PBE predicts that ZrNb<sub>2</sub>N<sub>3</sub> [P-62m, #189] has a theoretical density of 7.928 g/cm³, a mean nearest-neighbor separation of 2.218 Å, a lattice parameter a of 5.270 Å, a lattice parameter c of 5.558 Å and a Zr-site bond length averaged over the 6 nearest neighbours of 2.277 Å.
PBEsol gives IrCu [Pm-3m, #221] a theoretical density of 16.75 g/cm³, a mean nearest-neighbor separation of 2.544 Å, a lattice parameter a of 2.938 Å and a shortest Ir nearest-neighbor distance of 2.544 Å.
r2SCAN gives Cu<sub>9</sub>In<sub>2</sub>Sn [P-3m1, #164] a theoretical density of 9.144 g/cm³, a mean nearest-neighbor separation of 2.687 Å, a lattice parameter a of 5.411 Å, a lattice parameter c of 6.592 Å and a Cu-site bond length averaged over the 12 nearest neighbours of 2.701 Å.
In experiments on CsPbBr3 (Pm-3m), a = 5.874 Å (perovskite, high-temperature form). In experiments on CsPbBr3 (orthorhombic, Pnma), the density is 4.87 g/cm³ (300 K). r2SCAN gives alpha-CsPbBr<sub>3</sub> a theoretical density of 4.584 g/cm³, a mean nearest-neighbor separation of 3.218 Å, a lattice parameter a of 5.944 Å and a Br-site bond length averaged over the 2 nearest neighbours of 2.972 Å.